compound  space group  case  theory  remark  result  measured
PtCu5Ti4  P3m1  -  MACE-MPA-0 (machine-learned potential)  -  frequency of the lowest Γ-point optical mode (negative values denote imaginary frequencies) 28.09 cm⁻¹  -
C22H18N2O2S4  P21/c  -  r2SCAN+D3(BJ)  -  frequency of the lowest Γ-point optical mode (negative values denote imaginary frequencies) 24.95 cm⁻¹  -
SrPt4Sn  F-43m  -  BEEF-vdW  -  frequency of the lowest Γ-point optical mode (negative values denote imaginary frequencies) 28.05 cm⁻¹  -
AuRhO2  R-3m  -  BLYP  -  frequency of the lowest Γ-point optical mode (negative values denote imaginary frequencies) 96.41 cm⁻¹  -
V4CoSe8  C2/m  -  PET-OMat-S (machine-learned potential)  -  frequency of the lowest Γ-point optical mode (negative values denote imaginary frequencies) 58.10 cm⁻¹  -
Cd2HgS2Te  I-4m2  -  Stillinger-Weber (force field)  -  frequency of the lowest Γ-point optical mode (negative values denote imaginary frequencies) 70.19 cm⁻¹  -
cesium uranyl tetrachloride (Cs2UO2Cl4)  C2/m  -  r2SCAN+D4  -  frequency of the lowest Γ-point optical mode (negative values denote imaginary frequencies) 38.32 cm⁻¹; orientationally averaged electronic relative permittivity ε_r,∞ 2.806; orientationally averaged refractive index in the long-wavelength limit 1.675  refractive index = 1.695 (at 589 nm, greatest principal value)
tungsten bronze K2LaNb5O15  -  -  r²SCAN  -  frequency of the lowest Γ-point optical mode (negative values denote imaginary frequencies) -209.4 cm⁻¹; orientationally averaged electronic relative permittivity ε_r,∞ 5.405; orientationally averaged refractive index in the long-wavelength limit 2.325; birefringence Δn (n_e − n_o) 0.054  -
TaIrCu4  F-43m  -  GGA-PBEsol  -  frequency of the lowest Γ-point optical mode (negative values denote imaginary frequencies) 96.92 cm⁻¹  -
BaSrMg4O6  C2/m  -  PET-OMat-S (machine-learned potential)  -  frequency of the lowest Γ-point optical mode (negative values denote imaginary frequencies) 56.69 cm⁻¹  -
HfFeRhTl  F-43m  -  GGA-PBEsol  -  frequency of the lowest Γ-point optical mode (negative values denote imaginary frequencies) 137.4 cm⁻¹  -
Co2PdNi4  I4mm  -  EAM (force field)  -  frequency of the lowest Γ-point optical mode (negative values denote imaginary frequencies) 81.23 cm⁻¹  -
Fe4PtPdNi2  Cmmm  -  DFT-LDA  -  frequency of the lowest Γ-point optical mode (negative values denote imaginary frequencies) 126.8 cm⁻¹  -
UWN4  P4/mmm  -  r²SCAN  -  frequency of the lowest Γ-point optical mode (negative values denote imaginary frequencies) -449.8 cm⁻¹  -
Zn2Sc2S2Se3  P-3m1  -  rev-vdW-DF2  -  frequency of the lowest Γ-point optical mode (negative values denote imaginary frequencies) -77.74 cm⁻¹  -
Fe2Pt7  Fmmm  -  r²SCAN  -  frequency of the lowest Γ-point optical mode (negative values denote imaginary frequencies) 81.30 cm⁻¹  -
Ru5Ni2Si2Ge2  P3m1  -  MACE-MPA-0 (machine-learned potential)  -  frequency of the lowest Γ-point optical mode (negative values denote imaginary frequencies) 55.21 cm⁻¹  -
MnVRh10  Imm2  -  SevenNet-0 (machine-learned potential)  not the ground state  frequency of the lowest Γ-point optical mode (negative values denote imaginary frequencies) 90.93 cm⁻¹  -
Sc2GeO5  C2/c  +1% [010] uniaxial strain  r²SCAN  -  frequency of the lowest Γ-point optical mode (negative values denote imaginary frequencies) 99.43 cm⁻¹; orientationally averaged electronic relative permittivity ε_r,∞ 3.672; orientationally averaged refractive index in the long-wavelength limit 1.916  -
In5PAs3Sb  Imm2  -  PET-OMAD-S (machine-learned potential)  -  frequency of the lowest Γ-point optical mode (negative values denote imaginary frequencies) 36.33 cm⁻¹  -
TaCo4Al3  I4/mmm  -  SevenNet-l3i5 (machine-learned potential)  -  frequency of the lowest Γ-point optical mode (negative values denote imaginary frequencies) 118.6 cm⁻¹  -
Pt2VTeSe5  Cm  -  MACE-MPA-0 (machine-learned potential)  -  frequency of the lowest Γ-point optical mode (negative values denote imaginary frequencies) 48.10 cm⁻¹  -
CaGdPTe  R3m  -  r²SCAN  -  frequency of the lowest Γ-point optical mode (negative values denote imaginary frequencies) 95.03 cm⁻¹  -
C10H12O8  P-1  -  PET-OMat-S+D3(BJ) (machine-learned potential)  -  frequency of the lowest Γ-point optical mode (negative values denote imaginary frequencies) 53.99 cm⁻¹  -